[r²SCAN] ErS on ZnS(001): interfacial energy = -1.12 J m⁻²